DFT results

crystal; space group; case; functional; remark; result
Si at the Σ3 (111)[1-10] symmetric tilt grain boundary of bcc Ta; -; Ta substitutional site, 2.5 Å off the boundary plane, 1 solute/0.76 nm²; r²SCAN; this method missed its lab check; E_seg vs. substitutional solute in bulk Ta (E_seg < 0: segregation favored) -1.12 eV
clean (111) surface of platinum; -; band of the Ru-O stretch of O bonded to Ru (one mode per cell) at the reacting site after the step RuO4 → RuO3* + O*, computational cell 1.1 nm² in area; r2SCAN+rVV10; the product may have lower forms; "⟨d⟩ of the stretching bonds 1.672 angstrom; Cartesian harmonic force constant k coupling the two atoms along their bond 43.2 eV/Å²"
Ge dangling bond backed by two Si and one Ge near the interface of SiO2 on relaxed Si0.25Ge0.75(001); -; 1.4 Å into the Si0.25Ge0.75 from interface 1, total charge 0, reaction: Ge• + NH3 → Ge-NH2 + H; HISS; "one path at one site in one model; the bonds that change differ from those named; the released atom ends up bonded, not free; an end point may not be fully relaxed; the products have a lower arrangement; not checked against measurements"; activation energy for the reverse reaction, E_a,r 1.07 eV
hydroxylated m-HfO2(-111) surface with terminal OH, bridging OH and H2O coverages of 2.3, 2.3 and 2.3 nm⁻²; -; "surface O atom (bonded to O and 3 Hf; 2.5 Å below the adsorbate-free surface's top heavy atom; one of 2 alike) beside reacted XeF2 (split into Xe (with no bond to the surface) and 2 × F (on Hf)), θ = 0.76 nm⁻²"; PBEsol ΔSCF on r2SCAN+rVV10 geometries; "its lab check passed, but had no case like this; other products may be lower; less sure, as electrons probably drifted into a level that the hole pulls down"; "O 1s binding energy (referenced to the vacuum level of the adsorbate-free surface, calibrated to one measured line) 537.16 eV; O 1s binding energy shift relative to the substrate peak 2.27 eV"
clean GaAs(111)B-2×2; -; neutral Be atom on Ga's site, 1.66 nm² cell; r2SCAN+rVV10; this method missed its lab check; "ΔE_seg from layer 6 to layer 2, negative when the atom prefers layer 2 0.00 eV; E_seg(6→4), negative = favourable 0.06 eV"
cubic Y2O3; Ia-3; O-site vacancy next to Hf replacing Y, q = 0, S = 1/2, 6-fold coordinated Y site with a mean O–Y distance of 2.28 Å, approximate C1 symmetry; HSE06; -; "total hafnium spin population 0.06 electrons; total oxygen spin population 0.34 electrons; total yttrium spin population 0.60 electrons"
perovskite BaTiO3 with 1 K for Ba and 1 Ta for Ti per 8 formula units; -; single quasirandom supercell with Cm symmetry at zero stress; DD-PBE0 on r2SCAN+rVV10 geometries; not checked against measurements; theoretical E_gap 3.78 eV
amorphous InGaZnO4; -; reaction In-O + HCl → In-Cl + H-O of one molecule with one In-O bond, at one 2.09 Å bond picked for a low transition state and for a low product, with the attacked In bonded to 5 O, and the leaving O to 1 Zn and 2 In at angles of 93° and 132° to the bond; rev-vdW-DF2 on r2SCAN+rVV10 geometries; "the same calculation in r2SCAN+rVV10 missed its lab check on reaction energies; a learned potential made the glass; other bonds change too; the search is unsure in glasses with a metal; the molecule falls apart with no barrier; includes a lasting rearrangement of the glass"; reaction energy relative to the gas-phase molecule and the pristine glass (negative = exothermic) -0.15 eV
zinc-blende BP; F-43m; Ta interstitial, charge state +1, free-carrier scattering neglected, defect concentration 1 × 10²⁰ cm⁻³; HSE06 (partly with r2SCAN force constants) + T-matrix and Boltzmann transport; "the same calculation in r2SCAN missed its lab check on dopants that give free carriers; from a small supercell, whose images affect the defect strongly"; "reduction in lattice thermal conductivity at room temperature 85 %; 300 K thermal resistivity rise due to defects 11 m K/kW"
ZrO2 with the antipolar Pbca structure; -; polar-phase (011) in-plane lattice, ε_∥ = +1%, this phase in its lowest-energy epitaxial orientation; r2SCAN+rVV10; -; "CN_eff(Zr) 6.8; mean Zr bond length 2.159 angstrom; CN_eff(O) 3.4; mean O bond length 2.157 angstrom"
surface reaction SiH2Cl2* → SiH2Cl* + Cl* over PtSi(011), Si-terminated, axes b < a < c, with a preadsorbed F density of 5.1 per nm²; -; slab area 1.58 × 10⁻¹⁴ cm² per cell; harmonic transition-state theory on r2SCAN+rVV10//rev-vdW-DF2; "the same calculation in rev-vdW-DF2 missed its lab check on clean surfaces' barriers; the surface itself rearranges; the layer rearranges into a higher form than its reference, and a lower one may exist"; base-10 logarithm of the per-site reverse rate constant in s⁻¹ at 300 °C and unit coverages 4.4
Si-rich a-SiN:H with 13 at.% H (Si52N56H16 model); -; reaction Si-Si + NH3 → Si-NH2 + H-Si of one molecule with one Si-Si bond, lowest among the bonds of this kind examined; rev-vdW-DF2 on r2SCAN+rVV10 geometries; "the same calculation in r2SCAN+rVV10 missed its lab check on reaction energies; the glass is a bond-switching model"; reaction energy relative to the gas-phase molecule and the pristine glass (negative = exothermic) -2.22 eV